Relaxed structures from a DFT study of an extra Cl atom in amorphous WN

They can include metastable forms, forms that only their symmetry keeps from distorting, and reference structures, such as a clean host or a free molecule. Many lattices were held, and may come from another functional. Learned potentials proposed many of the starting structures, and made any amorphous part.

A cell of the glass after its guest was taken out (56 N and 56 W atoms), relaxed in r2SCAN:
112
Lattice="10.7631 -0.1921 -0.2054 -0.1986 11.3074 0.1342 -0.212 0.1463 10.7137" pbc="T T T"
W 7.936 -0.112 -0.04
N 4.585 8.012 0.035
W 0.344 10.548 0.204
W 2.924 0.009 0.394
W 8.765 8.114 0.449
N 9.786 0.273 0.646
W 6.329 7.085 0.618
N 2.491 6.181 0.729
N 6.875 9.285 0.692
N 7.685 1.729 0.924
W 5.142 4.413 0.898
W 3.004 2.695 0.971
N 8.797 4.219 1.153
W 0.711 7.022 1.234
W 0.415 1.851 1.339
W 5.982 0.824 1.631
N -0.182 9.003 1.555
N 1.5 3.836 1.663
W 3.512 7.726 1.678
N 3.464 9.789 1.767
N 3.951 1.089 1.883
N 6.676 5.459 1.873
W 7.279 3.42 2.076
W 10.493 4.502 2.104
N 1.178 11.28 2.06
N 10.005 6.439 2.465
W 8.617 0.768 2.598
W 2.876 5.099 2.584
W 6.996 9.824 2.578
W 1.612 9.279 2.71
N 10.258 2.434 2.796
W 5.259 6.322 3.139
W 4.489 2.557 3.297
W 7.886 6.535 3.287
W 9.757 8.38 3.313
W 2.433 0.828 3.411
N 8.853 10.17 3.448
N 4.471 8.052 3.52
W 4.429 10.09 3.569
N 7.656 2.225 3.739
W 1.474 3.143 3.735
N 4.574 4.514 3.684
N 0.848 8.031 4.281
W 9.344 3.278 4.445
W 6.405 0.659 4.49
N 4.321 0.78 4.495
W 0.287 6.001 4.476
N 2.776 9.508 4.527
W 6.512 3.87 4.644
W 2.787 7.391 4.605
N 6.2 9.911 4.559
N 6.57 6.047 4.742
N 1.143 0.056 4.788
N 9.038 7.146 4.893
W 7.941 8.932 5.008
W 9.703 11.005 5.093
W 3.212 4.621 5.206
N 10.116 1.69 5.493
N 10.107 4.681 5.71
W 1.13 9.483 5.692
N 1.698 3.437 5.831
N 1.931 6.041 5.925
N 7.88 3.367 6.003
W 1.4 1.518 6.135
W 4.536 2.147 6.112
N 5.011 4.158 6.104
N 4.309 7.35 6.125
N 7.799 0.35 6.191
W 5.707 5.908 6.603
W 9.618 6.427 6.711
N 0.031 8.314 7.019
N 7.94 8.94 6.957
N 3.009 1.05 7.129
W 6.93 1.927 7.111
W 0.962 4.854 7.16
N 2.467 9.696 7.169
W 9.506 0.967 7.29
N 7.661 6.01 7.432
W 3.748 8.384 7.534
W 8.736 3.891 7.69
N 10.26 2.778 7.908
W 9.794 9.57 7.875
W 7.114 10.484 8.048
N 5.27 2.584 8.148
N 5.552 9.095 8.07
N 4.522 5.448 8.338
W 4.431 0.743 8.514
N 10.424 5.207 8.494
N 2.402 7.314 8.546
W 7.281 7.836 8.548
N 1.991 3.859 8.597
W 1.56 10.912 8.551
N 7.944 0.952 8.761
W 0.408 7.357 8.814
N -0.133 0.253 8.977
W 6.395 5.384 9.1
W 0.959 2.203 9.282
W 4.004 3.769 9.365
N 7.792 3.853 9.446
N 8.356 9.448 9.422
N 0.556 9.31 9.458
N 3.276 10.469 9.616
W 3.685 6.559 9.736
N 3.091 1.855 9.87
W 5.205 9.847 9.929
W 6.363 2.579 10.025
W 1.282 4.864 10.246
N 7.736 6.582 10.22
N 5.648 0.555 10.316
W 9.299 5.081 10.27
N 10.012 7.115 10.27
N -0.227 3.325 10.564

A cell of the glass with one added Cl atom (1 Cl, 56 N and 56 W atoms), relaxed in r2SCAN:
113
Lattice="10.777 0.154 -0.0332 0.161 11.4438 -0.1716 -0.0337 -0.1687 10.7485" pbc="T T T"
W 5.632 0.631 0.055
W 6.285 4.599 0.154
N 3.137 3.086 0.346
W 2.218 11.15 0.331
N 8.171 0.969 0.549
N 0.838 1.337 0.489
N 5.874 2.553 0.56
W 0.619 6.081 0.606
N 9.84 7.649 0.612
W 4.618 7.108 0.717
W 7.696 10.523 0.96
N 9.459 2.953 1.148
N 3.539 8.948 1.172
N 1.006 4.294 1.485
W 8.14 6.825 1.458
W 9.99 0.829 1.567
N 9.601 10.305 1.577
N 5.774 10.975 1.702
W 4.434 3.556 1.844
N 6.226 5.989 1.76
N 7.285 8.632 1.782
N 1.23 10.373 1.814
W 7.496 2.395 1.861
W 1.848 2.54 1.939
N 3.655 5.557 1.96
W 0.246 8.559 2.055
N 9.35 5.461 2.214
W 5.348 9.06 2.314
W 2.793 7.512 2.483
Cl 3.199 0.661 2.585
N 0.894 6.703 2.631
W 10.397 3.801 2.842
N 0.232 1.636 3.12
N 5.518 2.369 3.151
W 2.055 4.879 3.232
W 7.509 5.1 3.159
W 4.979 5.982 3.449
W 2.275 10.138 3.436
W 6.583 0.459 3.481
N 8.293 3.271 3.567
W 9.366 10.447 3.621
N 4.307 10.03 3.831
W 10.233 6.14 4.022
W 7.966 8.067 3.978
N 0.456 9.392 3.952
N 5.894 7.815 4.133
N 7.484 10.081 4.179
W 9.171 1.534 4.298
W 4.024 3.548 4.588
W 3.888 8.214 4.626
N 5.838 4.612 4.671
N 8.217 6.114 4.657
W 1.412 2.022 4.776
W 6.704 2.679 4.914
N 1.186 5.644 4.978
N 2.036 11.309 5.026
W 4.023 0.027 5.399
N 5.795 0.963 5.38
W 10.382 8.544 5.405
N 3.285 1.935 5.475
W 7.635 11.382 5.801
N 10.442 1.857 5.908
W 0.129 4.06 5.923
N 4.515 6.611 5.957
N 2.37 7.895 6.006
W 2.667 5.799 6.209
W 10.229 11.229 6.23
W 6.224 7.812 6.325
W 2.283 9.824 6.447
W 8.963 6.148 6.486
W 5.259 4.637 6.672
N 6.695 9.757 6.731
N 6.708 3.127 6.839
N 9.183 4.196 6.77
N 6.844 5.957 6.946
W 8.716 2.258 6.984
W 2.559 2.933 7.171
W 8.562 9.083 7.213
N 10.127 7.528 7.307
W 4.978 10.585 7.345
N 1.487 4.527 7.446
N 1.038 10.933 7.505
W 3.89 7.728 7.718
N 7.423 0.963 7.844
N 3.464 9.7 8.026
N 4.359 3.207 8.101
N 4.178 5.694 8.185
W 0.348 9.038 8.177
N 1.72 1.727 8.456
W 0.792 6.058 8.541
N 7.38 7.928 8.461
W 6.21 2.467 8.574
N 1.874 7.695 8.555
N 5.034 0.76 8.721
W 6.071 6.313 8.809
N 9.739 2.031 8.967
W 0.351 0.365 9.34
W 9.071 7.131 9.281
W 8.397 0.197 9.444
W 3.417 1.806 9.435
N 7.57 3.534 9.617
N 4.904 7.81 9.586
W 3.861 4.348 9.761
N 10.136 5.255 9.784
N 6.887 10.452 9.806
N 1.126 9.848 9.889
N 2.176 5.597 10.042
W 9.336 3.473 10.11
N 7.427 6.263 10.321
W 6.754 8.402 10.398
W 9.934 9.345 10.393
W 2.184 7.696 10.519
N 3.697 0.085 10.66
